Relaxed structures from a DFT study of the reaction AlCl3 → AlCl2* + Cl* (dissociative adsorption) on bare Cu(111)

They can include metastable forms and reference structures, such as a clean host or a free molecule. Learned potentials proposed many of the starting structures, and made any amorphous part.

A slab (AlCl3Cu64), relaxed in r2SCAN+rVV10 with the first 32 atoms held:
68
Lattice="10.07 0 0 -5.035 8.7209 0 0 0 22.5" pbc="T T F"
Cu 0 1.454 6
Cu 2.518 1.454 6
Cu 5.035 1.454 6
Cu 7.553 1.454 6
Cu -1.259 3.634 6
Cu 1.259 3.634 6
Cu 3.776 3.634 6
Cu 6.294 3.634 6
Cu -2.517 5.814 6
Cu 0 5.814 6
Cu 2.517 5.814 6
Cu 5.035 5.814 6
Cu -3.776 7.994 6
Cu -1.259 7.994 6
Cu 1.259 7.994 6
Cu 3.776 7.994 6
Cu 1.259 0.727 8.056
Cu 3.776 0.727 8.056
Cu 6.294 0.727 8.056
Cu 8.811 0.727 8.056
Cu 0 2.907 8.056
Cu 2.517 2.907 8.056
Cu 5.035 2.907 8.056
Cu 7.552 2.907 8.056
Cu -1.259 5.087 8.056
Cu 1.259 5.087 8.056
Cu 3.776 5.087 8.056
Cu 6.294 5.087 8.056
Cu -2.518 7.267 8.056
Cu 0 7.267 8.056
Cu 2.518 7.267 8.056
Cu 5.035 7.267 8.056
Cu 2.514 0.007 10.102
Cu 5.025 0.002 10.085
Cu 7.543 0.011 10.109
Cu 10.06 0.005 10.101
Cu 1.25 2.186 10.094
Cu 3.767 2.183 10.085
Cu 6.302 2.195 10.116
Cu 8.795 2.178 10.117
Cu -0.007 4.366 10.092
Cu 2.512 4.364 10.095
Cu 5.033 4.359 10.112
Cu 7.534 4.361 10.118
Cu -1.265 6.543 10.094
Cu 1.251 6.547 10.095
Cu 3.765 6.542 10.091
Cu 6.286 6.542 10.1
Cu 0.009 1.458 12.123
Cu 2.506 1.459 12.133
Cu 5.021 1.456 12.101
Cu 1.25 3.64 12.132
Cu 3.743 3.633 12.124
Cu -1.245 3.653 12.114
Cu -2.519 5.837 12.123
Cu -0.008 5.82 12.133
Cu 2.504 5.817 12.127
Cu 5.015 5.835 12.123
Cu -3.781 8.002 12.135
Cu -1.27 7.999 12.135
Cu 1.232 7.983 12.125
Cu 3.775 7.982 12.122
Cu 7.543 1.444 12.204
Cu 6.273 3.647 12.214
Al 6.026 2.007 14.299
Cl 8.008 1.139 14.693
Cl 6.232 4.158 14.703
Cl 4.505 1.11 15.46

A slab (AlCl3Cu64), relaxed in r2SCAN+rVV10 with the first 32 atoms held:
68
Lattice="10.07 0 0 -5.035 8.7209 0 0 0 22.5" pbc="T T F"
Cu 0 1.454 6
Cu 2.518 1.454 6
Cu 5.035 1.454 6
Cu 7.553 1.454 6
Cu -1.259 3.634 6
Cu 1.259 3.634 6
Cu 3.776 3.634 6
Cu 6.294 3.634 6
Cu -2.517 5.814 6
Cu 0 5.814 6
Cu 2.517 5.814 6
Cu 5.035 5.814 6
Cu -3.776 7.994 6
Cu -1.259 7.994 6
Cu 1.259 7.994 6
Cu 3.776 7.994 6
Cu 1.259 0.727 8.056
Cu 3.776 0.727 8.056
Cu 6.294 0.727 8.056
Cu 8.811 0.727 8.056
Cu 0 2.907 8.056
Cu 2.517 2.907 8.056
Cu 5.035 2.907 8.056
Cu 7.552 2.907 8.056
Cu -1.259 5.087 8.056
Cu 1.259 5.087 8.056
Cu 3.776 5.087 8.056
Cu 6.294 5.087 8.056
Cu -2.518 7.267 8.056
Cu 0 7.267 8.056
Cu 2.518 7.267 8.056
Cu 5.035 7.267 8.056
Cu 2.508 0.007 10.097
Cu 5.027 0.008 10.103
Cu 7.544 0.018 10.117
Cu 10.06 0.006 10.094
Cu 1.25 2.19 10.093
Cu 3.771 2.191 10.098
Cu 6.288 2.174 10.094
Cu 8.795 2.192 10.133
Cu -2.513 4.37 10.095
Cu -0.016 4.362 10.116
Cu 2.511 4.368 10.094
Cu 5.029 4.365 10.09
Cu -1.268 6.545 10.102
Cu 1.253 6.546 10.093
Cu 3.768 6.546 10.093
Cu 6.283 6.544 10.096
Cu 0.013 1.447 12.111
Cu 2.509 1.459 12.133
Cu 5.005 1.465 12.128
Cu 1.267 3.637 12.119
Cu 3.764 3.643 12.134
Cu 6.279 3.642 12.102
Cu -2.541 5.839 12.126
Cu -0.004 5.842 12.125
Cu 2.511 5.821 12.126
Cu 5.023 5.823 12.132
Cu -3.783 8.001 12.135
Cu -1.276 8.006 12.135
Cu 1.235 7.987 12.127
Cu 3.779 7.989 12.118
Cu 7.525 1.453 12.21
Cu -1.269 3.66 12.209
Al 7.268 3.064 14.301
Cl 7.514 0.916 14.705
Cl -0.823 3.952 14.681
Cl 5.763 3.95 15.489

A slab (AlCl3Cu64), relaxed in r2SCAN+rVV10 with the first 32 atoms held:
68
Lattice="10.07 0 0 -5.035 8.7209 0 0 0 22.5" pbc="T T F"
Cu 0 1.454 6
Cu 2.518 1.454 6
Cu 5.035 1.454 6
Cu 7.553 1.454 6
Cu -1.259 3.634 6
Cu 1.259 3.634 6
Cu 3.776 3.634 6
Cu 6.294 3.634 6
Cu -2.517 5.814 6
Cu 0 5.814 6
Cu 2.517 5.814 6
Cu 5.035 5.814 6
Cu -3.776 7.994 6
Cu -1.259 7.994 6
Cu 1.259 7.994 6
Cu 3.776 7.994 6
Cu 1.259 0.727 8.056
Cu 3.776 0.727 8.056
Cu 6.294 0.727 8.056
Cu 8.811 0.727 8.056
Cu 0 2.907 8.056
Cu 2.517 2.907 8.056
Cu 5.035 2.907 8.056
Cu 7.552 2.907 8.056
Cu -1.259 5.087 8.056
Cu 1.259 5.087 8.056
Cu 3.776 5.087 8.056
Cu 6.294 5.087 8.056
Cu -2.518 7.267 8.056
Cu 0 7.267 8.056
Cu 2.518 7.267 8.056
Cu 5.035 7.267 8.056
Cu 2.509 0.004 10.102
Cu 5.03 0.004 10.094
Cu 7.544 0.004 10.093
Cu 10.059 0.002 10.096
Cu 1.25 2.186 10.096
Cu 3.769 2.188 10.103
Cu 6.286 2.197 10.117
Cu 8.801 2.185 10.094
Cu -0.009 4.369 10.094
Cu 2.512 4.37 10.097
Cu 5.031 4.353 10.095
Cu 7.538 4.371 10.132
Cu -3.771 6.55 10.096
Cu -1.276 6.541 10.116
Cu 1.252 6.547 10.095
Cu 3.771 6.544 10.091
Cu 5.01 1.444 12.126
Cu 7.554 1.446 12.118
Cu -0.007 1.459 12.134
Cu 2.5 1.464 12.136
Cu -1.246 3.625 12.111
Cu 1.25 3.637 12.133
Cu 3.746 3.645 12.128
Cu 0.007 5.816 12.121
Cu 2.505 5.822 12.134
Cu 5.021 5.821 12.103
Cu -3.8 8.017 12.127
Cu -1.264 8.019 12.126
Cu 1.252 7.999 12.128
Cu 3.764 8.002 12.131
Cu 6.266 3.631 12.209
Cu -2.529 5.838 12.207
Al 6.019 5.241 14.301
Cl 6.248 3.092 14.705
Cl -2.067 6.118 14.685
Cl 4.514 6.139 15.479

A slab (AlCl3Cu64), relaxed in r2SCAN+rVV10 with the first 32 atoms held:
68
Lattice="10.07 0 0 -5.035 8.7209 0 0 0 22.5" pbc="T T F"
Cu 0 1.454 6
Cu 2.518 1.454 6
Cu 5.035 1.454 6
Cu 7.552 1.454 6
Cu -1.259 3.634 6
Cu 1.259 3.634 6
Cu 3.776 3.634 6
Cu 6.294 3.634 6
Cu -2.518 5.814 6
Cu 0 5.814 6
Cu 2.518 5.814 6
Cu 5.035 5.814 6
Cu -3.776 7.994 6
Cu -1.259 7.994 6
Cu 1.259 7.994 6
Cu 3.776 7.994 6
Cu 1.259 0.727 8.056
Cu 3.776 0.727 8.056
Cu 6.294 0.727 8.056
Cu 8.811 0.727 8.056
Cu 0 2.907 8.056
Cu 2.518 2.907 8.056
Cu 5.035 2.907 8.056
Cu 7.552 2.907 8.056
Cu -1.259 5.087 8.056
Cu 1.259 5.087 8.056
Cu 3.776 5.087 8.056
Cu 6.294 5.087 8.056
Cu -2.518 7.267 8.056
Cu 0 7.267 8.056
Cu 2.518 7.267 8.056
Cu 5.035 7.267 8.056
Cu 2.512 0.002 10.09
Cu 5.028 0.004 10.09
Cu 7.545 0.002 10.091
Cu 10.061 0.002 10.091
Cu 1.251 2.182 10.094
Cu 3.774 2.183 10.093
Cu 6.286 2.183 10.087
Cu 8.799 2.183 10.092
Cu -2.516 4.375 10.09
Cu -0.009 4.364 10.099
Cu 2.512 4.364 10.099
Cu 5.019 4.374 10.089
Cu -1.276 6.539 10.115
Cu 1.251 6.547 10.09
Cu 3.779 6.539 10.114
Cu 6.287 6.534 10.133
Cu -0.009 1.461 12.13
Cu 2.508 1.461 12.13
Cu 5.027 1.455 12.131
Cu 7.543 1.455 12.129
Cu -1.262 3.619 12.12
Cu 1.25 3.631 12.129
Cu 3.762 3.62 12.12
Cu 6.285 3.633 12.088
Cu 0.011 5.815 12.121
Cu 2.488 5.816 12.12
Cu -3.785 8.026 12.109
Cu -1.262 8.016 12.114
Cu 1.249 8.004 12.124
Cu 3.761 8.017 12.114
Cu -2.51 5.811 12.21
Cu 5.01 5.811 12.203
Al 6.268 4.751 14.293
Cl -2.043 6.006 14.7
Cl 4.523 6.032 14.689
Cl 6.259 2.984 15.452

A slab (AlCl3Cu64), relaxed in r2SCAN+rVV10 with the first 32 atoms held:
68
Lattice="10.07 0 0 -5.035 8.7209 0 0 0 22.5" pbc="T T F"
Cu 0 1.454 6
Cu 2.518 1.454 6
Cu 5.035 1.454 6
Cu 7.553 1.454 6
Cu -1.259 3.634 6
Cu 1.259 3.634 6
Cu 3.776 3.634 6
Cu 6.294 3.634 6
Cu -2.517 5.814 6
Cu 0 5.814 6
Cu 2.517 5.814 6
Cu 5.035 5.814 6
Cu -3.776 7.994 6
Cu -1.259 7.994 6
Cu 1.259 7.994 6
Cu 3.776 7.994 6
Cu 1.259 0.727 8.056
Cu 3.776 0.727 8.056
Cu 6.294 0.727 8.056
Cu 8.811 0.727 8.056
Cu 0 2.907 8.056
Cu 2.517 2.907 8.056
Cu 5.035 2.907 8.056
Cu 7.552 2.907 8.056
Cu -1.259 5.087 8.056
Cu 1.259 5.087 8.056
Cu 3.776 5.087 8.056
Cu 6.294 5.087 8.056
Cu -2.518 7.267 8.056
Cu 0 7.267 8.056
Cu 2.518 7.267 8.056
Cu 5.035 7.267 8.056
Cu 2.512 0.004 10.094
Cu 5.028 0.006 10.095
Cu 7.552 0.006 10.114
Cu 10.057 0.007 10.115
Cu 1.236 2.173 10.122
Cu 3.774 2.187 10.086
Cu 6.305 2.168 10.111
Cu 8.798 2.184 10.137
Cu -0.018 4.362 10.113
Cu 2.512 4.36 10.09
Cu 5.027 4.375 10.1
Cu 7.551 4.358 10.05
Cu -1.262 6.546 10.083
Cu 1.255 6.542 10.094
Cu 6.275 6.533 10.107
Cu 3.783 6.552 10.149
Cu 2.528 1.459 12.128
Cu 5.012 1.459 12.133
Cu 3.76 3.625 12.123
Cu 6.29 3.629 12.091
Cu 1.251 3.651 12.131
Cu -2.494 5.825 12.092
Cu -0.005 5.826 12.149
Cu 2.487 5.8 12.122
Cu -3.744 7.99 12.108
Cu -1.264 7.999 12.14
Cu 1.217 7.983 12.113
Cu 0.038 1.49 12.191
Cu 7.493 1.478 12.209
Cu -1.288 3.686 12.166
Cu 5.032 5.8 12.24
Cu 3.758 7.955 12.171
Cl 8.833 0.693 13.991
Al 6.907 4.764 14.151
Cl 5.098 5.781 14.827
Cl -1.988 4.087 15.75

A slab (AlCl3Cu64), relaxed in r2SCAN+rVV10 with the first 32 atoms held:
68
Lattice="10.07 0 0 -5.035 8.7209 0 0 0 22.5" pbc="T T F"
Cu 0 1.454 6
Cu 2.518 1.454 6
Cu 5.035 1.454 6
Cu 7.553 1.454 6
Cu -1.259 3.634 6
Cu 1.259 3.634 6
Cu 3.776 3.634 6
Cu 6.294 3.634 6
Cu -2.517 5.814 6
Cu 0 5.814 6
Cu 2.517 5.814 6
Cu 5.035 5.814 6
Cu -3.776 7.994 6
Cu -1.259 7.994 6
Cu 1.259 7.994 6
Cu 3.776 7.994 6
Cu 1.259 0.727 8.056
Cu 3.776 0.727 8.056
Cu 6.294 0.727 8.056
Cu 8.811 0.727 8.056
Cu 0 2.907 8.056
Cu 2.517 2.907 8.056
Cu 5.035 2.907 8.056
Cu 7.552 2.907 8.056
Cu -1.259 5.087 8.056
Cu 1.259 5.087 8.056
Cu 3.776 5.087 8.056
Cu 6.294 5.087 8.056
Cu -2.518 7.267 8.056
Cu 0 7.267 8.056
Cu 2.518 7.267 8.056
Cu 5.035 7.267 8.056
Cu 2.52 0.009 10.072
Cu 7.549 0.005 10.11
Cu 10.059 0.002 10.114
Cu 1.236 2.172 10.127
Cu 3.768 2.19 10.091
Cu 6.299 2.171 10.118
Cu 8.803 2.17 10.117
Cu -0.005 4.364 10.1
Cu 2.514 4.363 10.092
Cu 5.027 4.383 10.121
Cu 7.543 4.361 10.084
Cu 1.256 6.542 10.101
Cu 6.275 6.535 10.092
Cu -1.255 6.552 10.069
Cu -0.024 8.719 10.116
Cu 3.784 6.556 10.156
Cu 2.528 1.458 12.145
Cu 5.004 1.453 12.132
Cu 1.261 3.649 12.132
Cu 3.761 3.631 12.129
Cu 6.285 3.639 12.121
Cu -1.263 3.665 12.115
Cu -2.477 5.8 12.079
Cu 2.49 5.802 12.129
Cu -3.734 8.013 12.084
Cu 1.207 7.979 12.115
Cu 0.036 1.483 12.192
Cu 7.488 1.482 12.186
Cu -0.007 5.814 12.157
Cu -1.293 7.98 12.199
Cu 3.75 7.968 12.177
Cu 5.041 5.808 12.257
Cl 8.782 0.751 14
Al -2.802 6.992 14.15
Cl 5.352 6.058 14.724
Cl -1.72 7.54 15.856

A slab (AlCl3Cu64), relaxed in r2SCAN+rVV10 with the first 32 atoms held:
68
Lattice="10.07 0 0 -5.035 8.7209 0 0 0 22.5" pbc="T T F"
Cu 0 1.454 6
Cu 2.518 1.454 6
Cu 5.035 1.454 6
Cu 7.553 1.454 6
Cu -1.259 3.634 6
Cu 1.259 3.634 6
Cu 3.776 3.634 6
Cu 6.294 3.634 6
Cu -2.517 5.814 6
Cu 0 5.814 6
Cu 2.517 5.814 6
Cu 5.035 5.814 6
Cu -3.776 7.994 6
Cu -1.259 7.994 6
Cu 1.259 7.994 6
Cu 3.776 7.994 6
Cu 1.259 0.727 8.056
Cu 3.776 0.727 8.056
Cu 6.294 0.727 8.056
Cu 8.811 0.727 8.056
Cu 0 2.907 8.056
Cu 2.517 2.907 8.056
Cu 5.035 2.907 8.056
Cu 7.552 2.907 8.056
Cu -1.259 5.087 8.056
Cu 1.259 5.087 8.056
Cu 3.776 5.087 8.056
Cu 6.294 5.087 8.056
Cu -2.518 7.267 8.056
Cu 0 7.267 8.056
Cu 2.518 7.267 8.056
Cu 5.035 7.267 8.056
Cu 2.511 0.003 10.091
Cu 5.041 -0.001 10.116
Cu 7.543 0.001 10.117
Cu 1.25 2.185 10.091
Cu 3.772 2.184 10.092
Cu 6.302 2.191 10.147
Cu 8.794 2.176 10.105
Cu 0.001 4.371 10.071
Cu 2.513 4.365 10.091
Cu 5.043 4.356 10.12
Cu 7.533 4.359 10.084
Cu -1.258 6.546 10.076
Cu 6.292 6.542 10.087
Cu 1.239 6.55 10.135
Cu 3.764 6.556 10.111
Cu 5.014 8.717 10.115
Cu 0.024 1.472 12.116
Cu 2.507 1.458 12.13
Cu 4.988 1.467 12.117
Cu -1.232 3.641 12.087
Cu 1.252 3.636 12.138
Cu 3.756 3.635 12.126
Cu -2.519 5.849 12.09
Cu 2.502 5.782 12.118
Cu 5.032 5.824 12.118
Cu -3.772 7.997 12.127
Cu -1.285 7.999 12.137
Cu 7.56 1.484 12.183
Cu 6.283 3.654 12.247
Cu -0.044 5.794 12.186
Cu 1.205 7.974 12.19
Cu 3.802 7.975 12.188
Cl 2.505 8.707 14.01
Al -1.825 4.778 14.147
Cl 6.436 3.744 14.814
Cl -0.654 5.437 15.756

A slab (AlCl3Cu64), relaxed in r2SCAN+rVV10 with the first 32 atoms held:
68
Lattice="10.07 0 0 -5.035 8.7209 0 0 0 22.5" pbc="T T F"
Cu 0 1.454 6
Cu 2.518 1.454 6
Cu 5.035 1.454 6
Cu 7.552 1.454 6
Cu -1.259 3.634 6
Cu 1.259 3.634 6
Cu 3.776 3.634 6
Cu 6.294 3.634 6
Cu -2.518 5.814 6
Cu 0 5.814 6
Cu 2.518 5.814 6
Cu 5.035 5.814 6
Cu -3.776 7.994 6
Cu -1.259 7.994 6
Cu 1.259 7.994 6
Cu 3.776 7.994 6
Cu 1.259 0.727 8.056
Cu 3.776 0.727 8.056
Cu 6.294 0.727 8.056
Cu 8.811 0.727 8.056
Cu 0 2.907 8.056
Cu 2.518 2.907 8.056
Cu 5.035 2.907 8.056
Cu 7.552 2.907 8.056
Cu -1.259 5.087 8.056
Cu 1.259 5.087 8.056
Cu 3.776 5.087 8.056
Cu 6.294 5.087 8.056
Cu -2.518 7.267 8.056
Cu 0 7.267 8.056
Cu 2.518 7.267 8.056
Cu 5.035 7.267 8.056
Cu 2.515 0.007 10.083
Cu 5.032 0.003 10.095
Cu 7.559 0.013 10.15
Cu 1.253 2.185 10.094
Cu 3.77 2.187 10.096
Cu 6.294 2.188 10.114
Cu 8.798 2.189 10.115
Cu 5.046 4.349 10.111
Cu -0.023 4.355 10.123
Cu 2.515 4.368 10.086
Cu 7.54 4.366 10.138
Cu -1.277 6.544 10.114
Cu 1.253 6.542 10.09
Cu 6.292 6.54 10.051
Cu 3.768 6.556 10.1
Cu 5.015 8.715 10.107
Cu 4.993 1.444 12.113
Cu 0.032 1.452 12.108
Cu 2.512 1.46 12.14
Cu 1.269 3.641 12.128
Cu 3.753 3.641 12.133
Cu -0.008 5.832 12.13
Cu 2.501 5.807 12.123
Cu 5.03 5.81 12.09
Cu -3.752 8.008 12.091
Cu -1.264 8.008 12.149
Cu 1.229 7.981 12.122
Cu 7.535 1.415 12.171
Cu -1.22 3.672 12.19
Cu 6.234 3.66 12.209
Cu -2.548 5.869 12.169
Cu 3.775 7.982 12.24
Cl 7.576 2.872 13.99
Al 5.651 6.941 14.15
Cl 3.844 7.958 14.829
Cl -3.24 6.27 15.748
